Task: estimate the GGA-PBEsol result for AlRbSi [P-6m2].
Answer: enthalpy of formation 0.01 eV/atom

Q: What does LDA give for GaAl4P2As3 [I-4m2]?
A: The enthalpy of formation is -0.51 eV/atom.

Q: What does WC give for Pd2Y2O5 [P42/m] (remark: doubtful: it includes the strain energy of another functional's geometry)?
A: The enthalpy of formation is -2.26 eV/atom.

Task: estimate the LDA result for TaOs2In [Fm-3m].
Answer: enthalpy of formation -0.05 eV/atom